DFT results

formula  case  method  remark  initial-state part of the Sn 3d5/2 shift (relative to Sn bonded to 4 Br in gaseous SnBr4) [eV]
hydroxylated wurtzite ZnO(0001) (5.6 bridging OH/nm²)  Sn atom (in Br3Sn; bonded to 3 Br, and to 2 O of the surface) of the adsorbed product of the step O-H* + SnBr4 → O-SnBr3* + HBr, adsorbate coverage of 0.92 per nm²  r2SCAN ΔSCF on r2SCAN+rVV10 geometries  not checked against measurements; the slab has an unscreened polarization field; the product may have lower forms  -3.13